First-principles data

[PBEsol+D3] S3Se in P1 (remark: doubtful: it includes the strain energy of another functional's geometry): alloy formation energy referenced to the C2/c phases of selenium and sulfur = 22.71 meV per atom
[rVV10] GaIn3Se4 in P1, neutral Ga vacancy defect (Vac(Ga)) (site 1 of 2), relative to the pure elements, supercell of 32 atoms: formation energy E_f = 2.32 eV